First-principles data

Formula  Symmetry  Functional  ΔE_mix vs. R32 YGaAl2O6 and R32 InGaAl2O6 [meV per atom]
Al4Ga2InYO12  R3  GGA-PBE  -1.257